DFT results

DFT-HSE06 predicts that N substituting for O (site 2 of 2) in LaSi$_{2}$TaO$_{8}$ (#82) (1 in 32) has a mean distance from the doped site to its nearest neighbour of 1.756 Å. DFT-HSE06 gives Cl substituting for F in RhBaRbF$_{6}$ (#216) (16.7% Cl) a mean distance from the doped site to its nearest neighbour of 2.301 Å and a change in volume per atom of 15.00 %.